Simulation summary

W (110), bare, SiH3(NSi2H6) adsorbed, surface cell area 1.13 nm² | r2SCAN+rVV10 | shortest distance from the molecule's Si to the surface's W 2.52 Å | shortest distance from the molecule's H to the surface's W 1.82 Å | shortest distance from the molecule's N to the surface's W 2.26 Å | elongation of the molecule's most stretched Si-H bond on adsorption 19 % | net Bader charge of the adsorbed molecule -1.58 e